[r2SCAN + T-matrix and Boltzmann transport] zincblende AlP, Cu_i center, charge +1, no free-carrier scattering, 1e20 defects/cm³ (remark: this method missed its lab check on dopants that give free carriers; the defect's scattering is probably a little low): lattice thermal conductivity suppression (1 − κL/κL,0) at 300 K = 55 %, thermal resistivity increment ΔW (300 K) = 11 m K/kW
[PBEsol (partly with r2SCAN force constants) + T-matrix and Boltzmann transport] C (space group Fd-3m), interstitial F, charge +1, no free-carrier scattering, 1e20 defects/cm³ (remark: the same calculation in r2SCAN missed its lab check on dopants that give free carriers; from a small supercell, whose images affect the defect strongly; rough, as an atom is too loosely held to be harmonic): lattice thermal conductivity suppression (1 − κL/κL,0) at 300 K = 60 %, thermal resistivity increment ΔW (300 K) = 0.64 m K/kW
[PBEsol (partly with r2SCAN force constants) + T-matrix and Boltzmann transport] zincblende InP (space group F-43m), Mo_In center, charge +1, 2 unpaired electrons, no free-carrier scattering, 1e20 defects/cm³ (remark: the same calculation in r2SCAN missed its lab check on dopants that give free carriers; the defect's scattering is probably a little low; leaves out scattering by the defect's spin or reorientation): lattice thermal conductivity suppression (1 − κL/κL,0) at 300 K = 46 %, thermal resistivity increment ΔW (300 K) = 17 m K/kW
[HSE06 (partly with r2SCAN force constants) + T-matrix and Boltzmann transport] zincblende GaAs (space group F-43m), H_i center, charge +1, no free-carrier scattering, 1e20 defects/cm³ (remark: the same calculation in r2SCAN missed its lab check on dopants that give free carriers; the defect's scattering is probably a little low; from a small supercell, whose images affect the defect strongly; rough, as an atom is too loosely held to be harmonic): lattice thermal conductivity suppression (1 − κL/κL,0) at 300 K = 39 %, thermal resistivity increment ΔW (300 K) = 14 m K/kW
[PBEsol (partly with r2SCAN force constants) + T-matrix and Boltzmann transport] cubic BN, Si_N center, charge -1, no free-carrier scattering, 1e20 defects/cm³ (remark: the same calculation in r2SCAN missed its lab check on dopants that give free carriers; the defect's scattering is probably a little low): lattice thermal conductivity suppression (1 − κL/κL,0) at 300 K = 44 %, thermal resistivity increment ΔW (300 K) = 0.89 m K/kW
[PBEsol (partly with r2SCAN force constants) + T-matrix and Boltzmann transport] wurtzite GaN (space group P63mc), P on Ga's site, charge +2, no free-carrier scattering, 1e20 defects/cm³, averaged over directions (remark: the same calculation in r2SCAN missed its lab check on dopants that give free carriers; the defect's scattering is probably a little low): lattice thermal conductivity suppression (1 − κL/κL,0) at 300 K = 38 %, thermal resistivity increment ΔW (300 K) = 2.7 m K/kW
[HSE06 (partly with r2SCAN force constants) + T-matrix and Boltzmann transport] diamond-cubic Ge (space group Fd-3m), Y on Ge's site, charge +1, Y relaxed off the site, no free-carrier scattering, 1e20 defects/cm³ (remark: the same calculation in r2SCAN missed its lab check on dopants that give free carriers; from a small supercell, whose images affect the defect strongly; rough, as an atom is too loosely held to be harmonic): lattice thermal conductivity suppression (1 − κL/κL,0) at 300 K = 65 %, thermal resistivity increment ΔW (300 K) = 28 m K/kW
[PBEsol (partly with r2SCAN force constants) + T-matrix and Boltzmann transport] rutile SnO2, Sb_Sn center, charge +1, no free-carrier scattering, 1e20 defects/cm³, averaged over directions (remark: the same calculation in r2SCAN missed its lab check on dopants that give free carriers; the defect's scattering is probably a little low): lattice thermal conductivity suppression (1 − κL/κL,0) at 300 K = 4.1 %, thermal resistivity increment ΔW (300 K) = 1.1 m K/kW
[HSE06 (partly with r2SCAN force constants) + T-matrix and Boltzmann transport] zincblende SiC, Te_C center, charge +2, no free-carrier scattering, 1e20 defects/cm³ (remark: the same calculation in r2SCAN missed its lab check on dopants that give free carriers; the defect's scattering is probably a little low; may not be converged in the phonon mesh): lattice thermal conductivity suppression (1 − κL/κL,0) at 300 K = 67 %, thermal resistivity increment ΔW (300 K) = 3.7 m K/kW
[PBEsol (partly with r2SCAN force constants) + T-matrix and Boltzmann transport] cubic In2O3, Ti_In center, C2-symmetric In site, charge +1, no free-carrier scattering, 1e20 defects/cm³ (remark: the same calculation in r2SCAN missed its lab check on dopants that give free carriers; the defect's scattering is probably a little low): lattice thermal conductivity suppression (1 − κL/κL,0) at 300 K = 6.2 %, thermal resistivity increment ΔW (300 K) = 5.1 m K/kW
[HSE06 (partly with r2SCAN force constants) + T-matrix and Boltzmann transport] zinc-blende GaP (space group F-43m), interstitial Si, charge +2, no free-carrier scattering, 1e20 defects/cm³ (remark: the same calculation in r2SCAN missed its lab check on dopants that give free carriers; the defect's scattering is probably a little low; from a small supercell, whose images affect the defect strongly): lattice thermal conductivity suppression (1 − κL/κL,0) at 300 K = 48 %, thermal resistivity increment ΔW (300 K) = 8.2 m K/kW
[HSE06 (partly with r2SCAN force constants) + T-matrix and Boltzmann transport] diamond cubic Si, K_i center, charge +1, no free-carrier scattering, 1e20 defects/cm³ (remark: the same calculation in r2SCAN missed its lab check on dopants that give free carriers): lattice thermal conductivity suppression (1 − κL/κL,0) at 300 K = 46 %, thermal resistivity increment ΔW (300 K) = 4.8 m K/kW
[HSE06 (partly with r2SCAN force constants) + T-matrix and Boltzmann transport] periclase (MgO), Sb_Mg center, charge +1, no free-carrier scattering, 1e20 defects/cm³ (remark: the same calculation in r2SCAN missed its lab check on dopants that give free carriers; the defect's scattering is probably a little low): lattice thermal conductivity suppression (1 − κL/κL,0) at 300 K = 34 %, thermal resistivity increment ΔW (300 K) = 9.3 m K/kW
[r2SCAN + T-matrix and Boltzmann transport] wurtzite InN (space group P63mc), As_In center, charge +2, no free-carrier scattering, 1e20 defects/cm³, averaged over directions (remark: this method missed its lab check on dopants that give free carriers; the defect's scattering is probably a little low): lattice thermal conductivity suppression (1 − κL/κL,0) at 300 K = 46 %, thermal resistivity increment ΔW (300 K) = 7.4 m K/kW
[PBEsol (partly with r2SCAN force constants) + T-matrix and Boltzmann transport] wurtzite AlN (space group P63mc), Li on Al's site, charge -2, no free-carrier scattering, 1e20 defects/cm³, averaged over directions (remark: the same calculation in r2SCAN missed its lab check on dopants that give free carriers; the defect's scattering is probably a little low): lattice thermal conductivity suppression (1 − κL/κL,0) at 300 K = 36 %, thermal resistivity increment ΔW (300 K) = 1.8 m K/kW
[r2SCAN + T-matrix and Boltzmann transport] baddeleyite-type HfO2, Fe_i center, charge +3, 3 unpaired electrons, no free-carrier scattering, 1e20 defects/cm³, averaged over directions (remark: this method missed its lab check on dopants that give free carriers; the defect's scattering is probably a little low; leaves out scattering by the defect's spin or reorientation; the host's anharmonic force constants fit less well than usual): lattice thermal conductivity suppression (1 − κL/κL,0) at 300 K = 22 %, thermal resistivity increment ΔW (300 K) = 21 m K/kW
[HSE06 (partly with r2SCAN force constants) + T-matrix and Boltzmann transport] ZnInGaO4 (space group R3m), B_Ga center, ordered model, charge +2, B relaxed off the site, no free-carrier scattering, 1e20 defects/cm³, averaged over directions (remark: the same calculation in r2SCAN missed its lab check on dopants that give free carriers; the defect's scattering is probably a little low; the real, disordered material conducts heat much less well; probably a little high, from the phonon mesh): lattice thermal conductivity suppression (1 − κL/κL,0) at 300 K = 37 %, thermal resistivity increment ΔW (300 K) = 23 m K/kW
[r2SCAN + T-matrix and Boltzmann transport] cubic BAs (space group F-43m), Mo on B's site, charge +1, 2 unpaired electrons, no free-carrier scattering, 1e20 defects/cm³ (remark: this method missed its lab check on dopants that give free carriers; leaves out scattering by the defect's spin or reorientation): lattice thermal conductivity suppression (1 − κL/κL,0) at 300 K = 92 %, thermal resistivity increment ΔW (300 K) = 7.9 m K/kW
[r2SCAN + T-matrix and Boltzmann transport] β-Ga2O3, Se_O center, threefold (two octahedral Ga neighbors) O site, neutral, 1e20 defects/cm³, averaged over directions (remark: this method missed its lab check; probably a little high, from the phonon mesh): lattice thermal conductivity suppression (1 − κL/κL,0) at 300 K = 13 %, thermal resistivity increment ΔW (300 K) = 8.0 m K/kW
[PBEsol (partly with r2SCAN force constants) + T-matrix and Boltzmann transport] wurtzite ZnO (space group P63mc), Bi_Zn center, charge +1, no free-carrier scattering, 1e20 defects/cm³, averaged over directions (remark: the same calculation in r2SCAN missed its lab check on dopants that give free carriers; the defect's scattering is probably a little low): lattice thermal conductivity suppression (1 − κL/κL,0) at 300 K = 50 %, thermal resistivity increment ΔW (300 K) = 22 m K/kW
[r2SCAN + T-matrix and Boltzmann transport] beta-Si3N4, Al_i center, charge +3, no free-carrier scattering, 1e20 defects/cm³, averaged over directions (remark: this method missed its lab check on dopants that give free carriers; the defect's scattering is probably a little low; this method makes the pure crystal's conductivity far too high; a defect's relative effect may be much too large): lattice thermal conductivity suppression (1 − κL/κL,0) at 300 K = 44 %
[PBEsol (partly with r2SCAN force constants) + T-matrix and Boltzmann transport] α-Al2O3 (space group R-3c), Se on O's site, neutral, 1e20 defects/cm³, averaged over directions (remark: the same calculation in r2SCAN missed its lab check): lattice thermal conductivity suppression (1 − κL/κL,0) at 300 K = 29 %, thermal resistivity increment ΔW (300 K) = 11 m K/kW
[r2SCAN + T-matrix and Boltzmann transport] wurtzite BeO, P_Be center, charge +3, no free-carrier scattering, 1e20 defects/cm³, averaged over directions (remark: this method missed its lab check on dopants that give free carriers; the defect's scattering is probably a little low): lattice thermal conductivity suppression (1 − κL/κL,0) at 300 K = 60 %, thermal resistivity increment ΔW (300 K) = 4.2 m K/kW
[HSE06 (partly with r2SCAN force constants) + T-matrix and Boltzmann transport] zincblende AlAs (space group F-43m), C_Al center, neutral, 1 unpaired electron, 1e20 defects/cm³ (remark: the same calculation in r2SCAN missed its lab check; leaves out scattering by the defect's spin or reorientation; the change in the bonds probably reaches beyond the atoms calculated; from a small supercell, whose images affect the defect strongly): lattice thermal conductivity suppression (1 − κL/κL,0) at 300 K = 46 %, thermal resistivity increment ΔW (300 K) = 8.4 m K/kW